First-principles data

formula & system & method & remark & result \\
\hline
free-standing (100) slab of monoclinic (P21/c) HfO$_2$ with 6 cation layers & with 2 HF taken up on each face per 27 Å² cell & HSE06 on r2SCAN+rVV10 geometries & not checked against measurements; sensitive to the arrangement of H; the k-mesh can miss a band edge & two-surface average ionization energy (IE) 8.80 eV; electron affinity averaged over both surfaces 2.95 eV; calculated E$_{gap}$ (counting any surface states) 5.85 eV \\
I41/amd TiO$_2$ (anatase) as a freestanding (101) slab 4 cation layers thick & at -2% biaxial strain, bare & one-shot HSE06 on r2SCAN+rVV10 orbitals and geometries & not checked against measurements; the k-mesh can miss a band edge & two-surface average ionization energy (IE) 8.39 eV \\